Calculated properties

hexagonal chromium disilicide, Fe_Si center, 1/18 substitution | N12-SX (remark: doubtful: the moment doesn't fit the electron count, so bands are partly filled on this k-mesh) | calculated energy separation between the highest filled and lowest empty states: 0.000 eV | total magnetic moment per cell: 4.25 μB | max. atomic spin moment ms: 2.663 μB
In7PAs4Sb2 [P1] | AM05 | calculated energy separation between the highest filled and lowest empty states: 0.000 eV
Ga₃NPAs [P3m1], Si_As center (site 1 of 2), 1/8 substitution | r2SCAN (remark: doubtful: the moment doesn't fit the electron count, so bands are partly filled on this k-mesh) | calculated energy separation between the highest filled and lowest empty states: 0.000 eV
Sc₂TiO₅ [Cmc2₁], Ca_Sc center (site 1 of 2), 1/12 substitution | DD-RSH-CAM | calculated energy separation between the highest filled and lowest empty states: 4.451 eV | total magnetic moment per cell: 1 μB | max. atomic spin moment ms: 0.565 μB
palladium diselenide (PdSe₂) [Pa3̄], Ta_Pd center, 1/8 substitution | HSE06 | calculated energy separation between the highest filled and lowest empty states: 0.000 eV
HfPtSi [Pnma], Zr_Hf center, 1/8 substitution | HSE06 | calculated energy separation between the highest filled and lowest empty states: 0.000 eV
wolframite-type scandium niobate [P2/c], Ni_Sc center, 1/4 substitution | PBEsol | calculated energy separation between the highest filled and lowest empty states: 0.042 eV
AgCuZnSnTe₄ [I4̄], Au_Zn center, 1/5 substitution | MS1 | calculated energy separation between the highest filled and lowest empty states: 0.000 eV
MnBiAsO₅ [P1̄], Al_Mn center, 1/4 substitution | HSE06 | calculated energy separation between the highest filled and lowest empty states: 0.061 eV | max. atomic spin moment ms: 4.588 μB
BaPbF6 [R-3m], O substituting for F, 8.33% O | TASK | calculated energy separation between the highest filled and lowest empty states: 2.590 eV
In₂AsBi [P4̄m2] | BEEF-vdW | calculated energy separation between the highest filled and lowest empty states: 0.000 eV
Ga4Al4P5As3 [Pmm2], neutral As interstitial, 32-atom cell | r2SCAN (remark: doubtful: the cell, or its vacuum, may be too small for this result) | calculated energy separation between the highest filled and lowest empty states: 0.000 eV
Sn2Sb2Te5 [Cm], neutral Sb vacancy (site 1 of 2), 36-atom cell | BLYP | calculated energy separation between the highest filled and lowest empty states: 0.000 eV
PbSnSe₂ [P1̄], Va_Pb× center, supercell of 32 atoms | AM05 | calculated energy separation between the highest filled and lowest empty states: 0.000 eV
Sn2GeSiO8 [Imm2], W substituting for Sn (site 2 of 2), 1 in 8 | HISS | calculated energy separation between the highest filled and lowest empty states: 2.139 eV | total magnetic moment per cell: 2 μB | max. atomic spin moment ms: 1.059 μB
Ga2TeSe [P-6m2] | LDA | calculated energy separation between the highest filled and lowest empty states: 0.000 eV
H₄MnPO₅F [P1̄], Va_H× center (site 3 of 4), supercell of 24 atoms | HSE06 | calculated energy separation between the highest filled and lowest empty states: 2.208 eV | total magnetic moment per cell: 9 μB | max. atomic spin moment ms: 4.627 μB
stannite-type copper zinc germanium selenide, Pt_Cu center, 1/8 substitution | HSE06 | calculated energy separation between the highest filled and lowest empty states: 0.000 eV
In₂Ga₂SSe₃ [P3m1], Cl_Se center (site 4 of 6), x_Cl = 16.7% | HSE06+D3(BJ) | calculated energy separation between the highest filled and lowest empty states: 0.000 eV
TaAs [I41md], Be substituting for As, 1 in 18 | HSE06 | calculated energy separation between the highest filled and lowest empty states: 0.000 eV
Nb₃Al₂C [P4₁32], Cr_Nb center, x_Cr = 8.33% | LDA (remark: doubtful: the moment doesn't fit the electron count, so bands are partly filled on this k-mesh) | calculated energy separation between the highest filled and lowest empty states: 0.000 eV
GaB₂P₃ [Cm], S_P center (site 2 of 6), 1/12 substitution | LDA | calculated energy separation between the highest filled and lowest empty states: 0.000 eV
KZn4P3 [R-3m], Se substituting for P (6-fold site), 1 in 12 | PBEsol | calculated energy separation between the highest filled and lowest empty states: 0.000 eV
stannite copper cadmium germanium selenide [I4̄2m], Ag_Cd center, 1/5 substitution | PBEsol | calculated energy separation between the highest filled and lowest empty states: 0.000 eV